DFT results

Within PBEsol, Al₃VZr₂ [R3̄m] (ferromagnetic (101̄0) sheets with alternating magnetization) is found to have a crystallographic density D_x of 5.043 g/cc and a mean NN distance of 2.768 Å.